PBE run on YCd₄PO₄ (space group P4/mmm), biaxially strained by +2.4% in the (001) plane, cell otherwise fixed (remark: doubtful) finished: strain energy = 13.03 meV/atom
PBEsol run on Ga₅AlN₆ (space group Cm), (001) plane strained biaxially by -2.4% finished: strain energy = 15.29 meV/atom, mean in-plane stress (negative in compression) = -9.225 GPa
MEAM (force field) run on beta-cobalt aluminide, [001] axis strained uniaxially by +1.5% finished: strain energy = 1.609 meV/atom, σ_uniaxial (tensile > 0) = 2.904 GPa
MACE-MPA-0 (machine-learned potential) run on Sr2TiRuO6 (space group I4/m), +1.6% biaxial strain in the (001) plane finished: strain energy = 4.571 meV/atom, mean in-plane stress (negative in compression) = 3.651 GPa
SevenNet-0 (machine-learned potential) run on A15 V3Pt (space group Pm-3n), +3% biaxial strain in the (110) plane, other dimensions held finished: strain energy = 31.28 meV/atom, mean in-plane stress (negative in compression) = 12.87 GPa
revPBE run on Pb₂ZrTiO₆ (PZT 50/50) (space group P4mm), biaxially strained by -3% in the (001) plane, cell otherwise fixed (remark: doubtful: it includes the strain energy of another functional's geometry) finished: strain energy = 37.14 meV/atom
PBEsol run on Bi₂FeAlO₆ (space group R3), biaxially strained by +2% in the (0001) plane, cell otherwise fixed (remark: not the ground state; doubtful) finished: strain energy = 10.36 meV/atom
PBEsol run on wurtzite indium arsenide (space group P6₃mc), +2.25% shear deformation between [11̄00] and [112̄0] finished: strain energy = 1.079 meV/atom, stress in shear = 0.565 GPa
GFN1-xTB (tight binding) run on TiO2 (space group P6222), -1% biaxial strain in the (10-10) plane finished: strain energy = 0.864 meV/atom, mean in-plane stress (negative in compression) = -0.817 GPa
PBE run on MgCdCo₄O₈ (space group F4̄3m), biaxially strained by +1.5% in the (110) plane, cell otherwise fixed finished: strain energy = 5.535 meV/atom, mean in-plane stress (negative in compression) = 5.968 GPa
PET-OMat-S (machine-learned potential) run on Ir₂PtNiSi₄ (space group Pm), (001) plane strained biaxially by -1% finished: strain energy = 2.825 meV/atom, mean in-plane stress (negative in compression) = -3.209 GPa
PET-MAD-S 1.6 (machine-learned potential) run on Ge₂Si (space group I4̄m2), (110) plane strained biaxially by -2% finished: strain energy = 6.725 meV/atom, mean in-plane stress (negative in compression) = -2.551 GPa
PW91 run on InGaPAs (space group Pmm2), (100) plane strained biaxially by +1% finished: strain energy = 1.658 meV/atom, mean in-plane stress (negative in compression) = 1.177 GPa
r2SCAN run on Ge₃Si₅C₄ (space group Pm), (100) plane strained biaxially by +1.2% (remark: doubtful) finished: strain energy = 2.599 meV/atom
CHGNet 0.3.0 (machine-learned potential) run on weberite-type Y₃TaO₇ (space group C222₁), [010] axis strained uniaxially by -2% finished: strain energy = 3.126 meV/atom, σ_uniaxial (tensile > 0) = -3.627 GPa
PET-OMAD-S (machine-learned potential) run on Si₅Ge₄Sn (space group R3m), (0001) plane strained biaxially by -1.6% finished: strain energy = 5.439 meV/atom, mean in-plane stress (negative in compression) = -2.496 GPa
PBE run on Mg₃ZnSi₂O₈ (space group R3̄m), (0001) plane strained biaxially by +1.6% finished: strain energy = 5.330 meV/atom, mean in-plane stress (negative in compression) = 5.642 GPa
PBE run on ZnV₂O₆ (zinc metavanadate) (space group C2), biaxially strained by +2.25% in the (001) plane, cell otherwise fixed (remark: doubtful: it includes the strain energy of another functional's geometry) finished: strain energy = -4.600 meV/atom
PET-OMAD-S (machine-learned potential) run on MgSn2O3, sheet, +4% uniaxial strain along a shortest lattice vector, other dimensions held finished: strain energy = 13.48 meV/atom, 2D uniaxial stress σ (positive in tension) = 2.869 N/m
PBE+D3 run on SnSi (space group F-43m), -3% biaxial strain in the (111) plane finished: strain energy = 22.29 meV/atom, mean in-plane stress (negative in compression) = -4.477 GPa
MACE-MPA-0+D3(BJ) (machine-learned potential) run on InGa₃Te₄ (space group P3m1), (0001) plane strained biaxially by +3% finished: strain energy = 13.23 meV/atom, mean in-plane stress (negative in compression) = 2.178 GPa
LDA run on Pt₂NiCu₉ (space group P4/mmm), biaxially strained by -3% in the (110) plane, cell otherwise fixed finished: strain energy = 34.36 meV/atom, mean in-plane stress (negative in compression) = -16.88 GPa
AM05 run on In₃PAsSb (space group Imm2), (001) plane strained biaxially by -0.75% finished: strain energy = 0.820 meV/atom, mean in-plane stress (negative in compression) = -0.560 GPa
r2SCAN+rVV10 run on PdSeS (space group P21/c), -1% uniaxial strain along [001] finished: strain energy = 0.161 meV/atom, σ_uniaxial (tensile > 0) = -0.255 GPa